According to LDA, TaAlCu4 (space group F-43m) has a volume of 13 Å³/atom. At the r²SCAN-L level, PdNiO2 (space group R-3m) (-1% biaxial strain in the (0001) plane) shows a volume of 11 Å³/atom. According to TM, GaAlNP (space group R3m, rhombohedral) (+1% biaxial strain in the (0001) plane) has a volume of 16 Å³/atom. At the PET-OMat-S (machine-learned potential) level, NaGeCl$_3$ (space group R3c, rhombohedral) (+2.25% biaxial strain in the (0001) plane) shows a volume of 33 Å³/atom.